Calculated properties

The (112̄0) face of magnesium lanthanum niobium oxide (MgLa₂NbO₆) (space group R3̄, #148) (11.4 Å slab) was studied in DFT (PBEsol), where its electron affinity equals 3.1 eV.
Within HISS, the (100) surface of Li2ZnSiS4 (space group I-4) (8.3 Å film) is found to have an electron affinity of 2.8 eV.